{"compound": "monoclinic C10Br8", "space_group": "P21/c, No. 14", "method": "HSE06+D3(BJ)", "average electron effective mass [m0]": 1.63}
{"compound": "triclinic C8H24Cl2AgN4O8", "space_group": "P-1, No. 2", "method": "PBEsol", "remark": "doubtful: it includes the strain energy of another functional's geometry", "enthalpy of formation [eV per atom]": -0.19}